Calculated properties

single Cl adatom on 2% biaxially tensile-strained freestanding monolayer 2H-WS2 by HSE (remark: such sites, shapes and spins missed their lab check) -> vertical height of Cl above the outermost atomic layer of the monolayer, charge state 0 2.45 Å, Bader partial charge on the Cl atom, cell charge 0 -0.31 e, spin magnetic moment per supercell, charge state -1 0.0 μB, Cl–S bond length to the nearest neighbor (q = -1) 3.07 Å, vertical height of Cl above the outermost atomic layer of the monolayer, charge state -1 2.45 Å, Bader partial charge on the Cl atom, cell charge -1 -0.74 e